Crystal, Space group, System, Theory, WF [eV]
Ca2Pd3, Cmce, "(110) surface, 4.7 Å film", r2SCAN+rVV10, 3.66
orthorhombic Mg6 Pd5 Sn1(001) surface, No. 71, 13.3 Å thick layer, optPBE-vdW, 4.15
LaNbPO, P4/nmm, "(100) surface, 12.0 Å film", HISS, 3.50
monoclinic Nb1 Te6 Ti2, No. 12, "freestanding sheet, layer count 1", rev-vdW-DF2, 4.87
hexagonal Ge1 La2 Rh3(10-10) surface, No. 194, 9.7 Å thick layer, HSE06, 2.80
Zr2TiTe6, -, sheet, HSE03, 4.95
trigonal In3 Ni1 Pd1(11-20) surface, No. 164, 8.9 Å thick layer, r2SCAN, 4.39
NbPdSi, Pnma, "(110) surface, 8.1 Å film", HISS, 4.08